Computed values

DD-r2SCAN + one-dimensional multiphonon theory with HSE06 coupling predicts that a Zr-for-Al substitution in wurtzite aluminum nitride (net spin 1 μB at charge 0 and 2 μB at charge -1) (remark: depends on where the coupling is taken; such values missed their lab check badly, and real capture can be far faster) has a direct multiphonon electron capture cross-section at 300 K, charge state 0 of 9e-18 cm².
HISS + one-dimensional multiphonon theory with HSE06 coupling predicts that a Ru interstitial in corundum (alumina) (net spin 0 μB at charge +2 and 1 μB at charge +1) (remark: from an extrapolated curve; depends on where the coupling is taken; such values missed their lab check badly, and real capture can be far faster) has a direct multiphonon electron capture cross-section at 300 K, charge state +2 of 4.4e-16 cm².
r2SCAN + one-dimensional multiphonon theory with HSE06 coupling predicts that a Hg-for-Si substitution in 4H-silicon carbide [P6_3mc] (on the hexagonal site of Si, net spin 1 μB at charge -1 and 0 μB at charge -2) (remark: from an extrapolated curve; other routes probably dominate; such values missed their lab check badly, and real capture can be far faster) has a direct nonradiative multiphonon hole capture cross section at T = 300 K, initial charge state -2 of 2.1e-19 cm².
HSE06 + one-dimensional multiphonon theory predicts that a substitutional Y impurity in α-germanium (net spin 0 μB at charge +1 and 1 μB at charge 0) (remark: it has rearranged away from the named sites; one charge is never the lowest (negative U); from an extrapolated curve; such values missed their lab check badly, and real capture can be far faster) has a direct nonradiative multiphonon hole capture cross section at T = 300 K, initial charge state 0 of 1.2e-14 cm², a direct nonradiative multiphonon hole capture cross section at T = 150 K, initial charge state 0 of 2.2e-14 cm², a direct nonradiative multiphonon hole capture cross section at T = 450 K, initial charge state 0 of 8.4e-15 cm², a Cp (300 K, direct multiphonon capture, defect charge q = 0 before capture) of 2.3e-07 cm³/s and an Ea of the hole-capture cross-section σp(T) around 300 K (initial charge state q = 0) of -0.02 eV.